Simulation summary

r2SCAN predicts that Nb2VN5 (space group C2/m) has a magnetization M of 0.00 Bohr magnetons per atom.
r2SCAN predicts that Mn$_{2}$Th$_{4}$As$_{3}$N$_{4}$ (space group I4/mmm) has a formation energy per atom of -1.54 eV per atom.
r2SCAN gives Mg3GaN3 (space group R3m) a theoretical VBM–CBM gap of 1.71 eV.
r2SCAN predicts that Li$_{5}$Mn$_{6}$N$_{6}$ (space group C222) has a calculated density of 4.03 g/cm3, a cohesive energy of the solid of 3.82 eV per atom and a DOS(E$_{F}$) of 0.273 per eV per atom.